DFT results

GeCS4 [No. 82], lattice parameters set to GeSiS4 values; PBE0@PBE; calculated band gap: 3.66 eV
Pt2Ni2SiGe3 [No. 6], +3% (010) biaxial strain, out-of-plane dimension fixed; WC; density of states within about 0.2 eV of the Fermi level: 0.348 states/eV per atom